formula & space group & method & real part of the dielectric constant at a wavelength of 633 nm & imaginary part of the dielectric function at 633 nm \\
\hline
Ir2 Sn1 Ti2 & P4/mbm, no. 127 & r2SCAN meta-GGA & 13 & 27 \\
Al1 Ga4 Zn5 & Pmmn, no. 59 & r2SCAN meta-GGA & -44 & 30 \\
Sr2AgAu3In4 & P-4m2 & r2SCAN meta-GGA & -15 & 18 \\
LaScSn6 & P4/mmm & r2SCAN meta-GGA & -18 & 26 \\
Mn3Ni & P63/mmc & r2SCAN meta-GGA & 3.6 & 26 \\
Ga1 In4 Y5 & P4/mmm, no. 123 & r2SCAN meta-GGA & -2.7 & 27 \\
As1 Pt1 S1 & P2$_{1}$3, no. 198 & r2SCAN meta-GGA & 6.3 & 6.6 \\
La2ScPt3Ga4 & P-4m2 & r2SCAN meta-GGA & -5.5 & 19 \\
Cu2Zn8Al & C2/m & r2SCAN meta-GGA & -32 & 17 \\
Al1 S2 Se1 Y4 & P2/m, no. 10 & r2SCAN meta-GGA & -0.98 & 10 \\
As3 Bi2 Sb1 & Pmmn, no. 59 & r²SCAN+rVV10 & -46 & 22 \\
Ag1 F6 K2 Pd1 & Fm-3m, no. 225 & r2SCAN meta-GGA & 3.3 & 0.50 \\